Simulation summary

compound; system; functional; remark; thermochemical onset at 0 K [eV]
gas-phase ion-pair formation e⁻ + SnHMe2 → SnHMe⁺ (rearranged) + CH3⁻ + e⁻; -; B2GP-PLYP-D3(BJ)//ωB97X-D3(BJ); not checked against measurements; 8.79
the gas-phase dissociative ionization e⁻ + MoCpCl(CO)3 → MoCp(CO)3⁺ + Cl + 2 e⁻; -; r²SCAN-D4//ωB97X-D3(BJ); not checked against measurements; 10.56
dissociative electron attachment to gas-phase BOF yielding O⁻ and BF; -; r²SCAN-D4//ωB97X-D3(BJ); not checked against measurements; 6.12
ion-pair production in the gas phase (e + WFCl₄ → WCl₄⁺ + F⁻ + e); -; ωB97M-V//ωB97X-D3(BJ); not checked against measurements; 9.15
reaction Ti(SH)₂(g) + e⁻ → Ti(SH)(g) + SH⁺(g) + 2e⁻; -; CCSD(T)//ωB97X-D3(BJ); not checked against measurements; 14.22
gas-phase ion-pair formation e⁻ + Sn(O)Me2 → Sn(O)Me⁺ (rearranged) + CH3⁻ + e⁻; -; CCSD(T)//ωB97X-D3(BJ); not checked against measurements; 7.72
gas-phase dissociative ionization e⁻ + HfCp2(OH) → HfCp2 + OH⁺ + 2 e⁻; -; r²SCAN-D4//ωB97X-D3(BJ); "not checked against measurements; a ground state's spin is unsure"; 18.42
the gas-phase dissociative ionization e⁻ + ScCl3(SMe2) → ScCl2(SMe2) + Cl⁺ + 2 e⁻; -; ωB97M-V//ωB97X-D3(BJ); not checked against measurements; 18.25
gas-phase DI channel e⁻ + WHF₂ → 2e⁻ + WHF⁺ + F; -; r²SCAN-D4//ωB97X-D3(BJ); "not checked against measurements; a ground state's spin is unsure"; 14.23
gas-phase dissociative electron attachment e⁻ + NiF(dmamp) → NiF⁻ + dmamp; dmamp: 1-dimethylamino-2-methyl-2-propoxo; ωB97M-V//ωB97X-D3(BJ); "not checked against measurements; a ground state's spin is unsure; an electronic state is unsure"; 3.12
the gas-phase dissociative electron attachment e⁻ + IrH2F2 → IrH2F⁻ + F; -; r²SCAN-D4//ωB97X-D3(BJ); not checked against measurements; 2.09
gas-phase dissociative electron attachment e⁻ + ZnEt(OtBu) → Zn(OtBu) + C2H5⁻; -; PBE0-D3(BJ)//ωB97X-D3(BJ); not checked against measurements; 3.23
the gas-phase dissociative ionization e⁻ + HfBr(NMe2) → Hf(NMe2)⁺ + Br + 2 e⁻; -; ωB97M-V//ωB97X-D3(BJ); "not checked against measurements; the spin-orbit correction may lower a closed shell slightly too much"; 10.35
the gas-phase dissociative electron attachment e⁻ + TiH(NHMe)3 → Ti(NHMe)3⁻ + H; -; PBE0-D3(BJ)//ωB97X-D3(BJ); "not checked against measurements; a ground state's spin is unsure"; 2.70
gas-phase DI channel e⁻ + NbOCl₂ → 2e⁻ + NbCl₂⁺ + O; -; ωB97M-V//ωB97X-D3(BJ); not checked against measurements; 15.24
the gas-phase dissociative electron attachment e⁻ + GeCl(NH2) → GeCl⁻ + NH2; -; B2GP-PLYP-D3(BJ)//ωB97X-D3(BJ); not checked against measurements; 2.52
gas-phase dissociative electron attachment e⁻ + PhNMe2 → C7H8N (SMILES C[N]c1ccccc1) + CH3⁻; parent molecule: N,N-dimethylaniline; ωB97M-V//ωB97X-D3(BJ); not checked against measurements; 2.93
gas-phase dissociative ionization e⁻ + Si(tBu)Cl2 → Si(tBu)Cl + Cl⁺ + 2 e⁻; -; PBE0-D3(BJ)//ωB97X-D3(BJ); not checked against measurements; 16.58
the gas-phase ion-pair formation e⁻ + NbFCl → NbF⁺ + Cl⁻ + e⁻; -; r²SCAN-D4//ωB97X-D3(BJ); not checked against measurements; 8.93
gas-phase dissociative electron attachment e⁻ + AlMe(OMe) → AlMe + OCH3⁻; -; B2GP-PLYP-D3(BJ)//ωB97X-D3(BJ); not checked against measurements; 1.93
gas-phase dissociative electron attachment e⁻ + Rh(C4H6) → Rh⁻ + 1,3-C4H6; ligand: butadiene; PBE0-D3(BJ)//ωB97X-D3(BJ); "not checked against measurements; an atom's spin-orbit lowering may be too small"; 1.13
gas-phase dissociative electron attachment e⁻ + Al(iPr) → Al⁻ + iPr; -; CCSD(T)//ωB97X-D3(BJ); not checked against measurements; 2.16
gas-phase dissociative electron attachment e⁻ + Ga(C5Me5)Me → Ga(C5Me5) + CH3⁻; -; PBE0-D3(BJ)//ωB97X-D3(BJ); not checked against measurements; 0.49
the gas-phase dissociative electron attachment e⁻ + Al(EtCp) → Al⁻ + EtCp; -; CCSD(T)//ωB97X-D3(BJ); not checked against measurements; 3.52
the gas-phase dissociative ionization e⁻ + RhCp(CO)(py) → RhCp(CO) + pyridine⁺ + 2 e⁻; py: pyridine; B2GP-PLYP-D3(BJ)//ωB97X-D3(BJ); "not checked against measurements; a ground state's spin is unsure"; 10.78
the gas-phase dissociative ionization e⁻ + SiCl3(OAc) → SiCl3 + OAc⁺ (rearranged) + 2 e⁻; -; B2GP-PLYP-D3(BJ)//ωB97X-D3(BJ); not checked against measurements; 12.56
neutral loss of CO on electron ionization of gaseous Co(CO)₃ (products: Co(CO)₂⁺ + CO + 2 e⁻); -; B2GP-PLYP-D3(BJ)//ωB97X-D3(BJ); "not checked against measurements; spin-contaminated"; 8.06
ionizing collision of an electron with a free NH₃ molecule producing NH₂ + H⁺ + 2e; -; ωB97M-V//ωB97X-D3(BJ); -; 17.99
the gas-phase ion-pair formation e⁻ + NbEtCl4 → NbCl4⁻ + C2H5⁺ + e⁻; -; r²SCAN-D4//ωB97X-D3(BJ); not checked against measurements; 7.38
dissociative electron attachment to gas-phase SbH₂I yielding I⁻ and SbH₂; -; r²SCAN-D4//ωB97X-D3(BJ); not checked against measurements; -0.92
gas-phase dissociative ionization e⁻ + W(CO)4(SMe2) → W(CO)3(SMe2)⁺ + CO + 2 e⁻; -; B2GP-PLYP-D3(BJ)//ωB97X-D3(BJ); not checked against measurements; 9.37
gas-phase DEA channel HfCl₃(NH₃) + e⁻ → HfCl₃⁻ + NH₃; -; B2GP-PLYP-D3(BJ)//ωB97X-D3(BJ); not checked against measurements; -0.31